Calculated properties

* HfPtNi2 in P4/mmm: r2SCAN ΔEf -0.74 eV per atom